Computed values

Compound  System  Theory  Remark  Result
rock-salt magnesia  Ag-on-Mg substitution (AgMg), spin state with total moment 1 μB for defect charge 0 and 0 μB for defect charge -1  DD-r2SCAN  -  ΔQ (0/-1) 1.48 amu^½ Å; maximum atomic displacement between charge states 0 and -1 0.14 Å
reaction Mo(CH2CHCH2)Cp(CO)2* + O* → Mo(CH2CHCH2)(CO)2* + cyclo[CH(O)CHCHCHCH]* on Mo(111)  -  optB88-vdW//rev-vdW-DF2  the same calculation in rev-vdW-DF2 missed its lab check; the barrier may be far too high, as the path may not begin at the reactant's lowest pose; only an estimate, as no saddle converged  reaction barrier referenced to the separately adsorbed reactants 1.86 eV